First-principles data

Crystal, Symmetry, System, Theory, Remark, Result
tetragonal ZnZr2ScN, #123, -, HSE06, without LO-TO splitting, highest phonon wavenumber at q = 0 (without LO–TO splitting) 585 cm^-1
orthorhombic NdTeF, #67, -, B1WC, -, highest spin magnetic moment among all atomic sites 2.887 Bohr magnetons
spinel V2MgO4, -, -1.6% uniaxial strain parallel to [001], LDA, not the ground state, total magnetic moment per atom 0.5 μB per atom
trigonal AlAgSe2, #156, -, PET-OMAD-S (machine-learned potential), -, energy per atom referenced to the I-42d structure 50.63 meV atom⁻¹
monoclinic Bi2Ag2RbK3, #6, -, r2SCAN, -, orientationally averaged effective hole mass (harmonic average) 1.622 m_e
CuCdAlS3, Cm, "+2% biaxial strain in the (001) plane, other dimensions held", HSE06, -, mean nearest-neighbour distance 2.327 Å; minimum first-shell distance around Cd 2.538 Å; d_max from Cd to its first coordination shell 2.619 Å
LaPbO2Br, I4mm, -1% biaxial strain in the (001) plane, PBEsol, -, volume 21 Å^3/atom
hexagonal MoB4, #194, -, PET-OMAD-S (machine-learned potential), -, volume 8 Å^3/atom